Calculated properties

crystal & symmetry & theory & theoretical electronic band gap [eV] \\
\hline
Ba$_2$MnSi$_2$O$_7$ & C2/c & hybrid DFT (HSE06) & 4.62 \\
BaSr$_3$N$_2$H$_2$ & Cm & hybrid DFT (HSE06) & 2.47 \\
SrZrAs$_2$ & R$\bar{3}$m & r²SCAN+rVV10 & 0.00 \\
Ba2GaAsTe5 & Cmc21 & hybrid DFT (HSE06) & 1.26 \\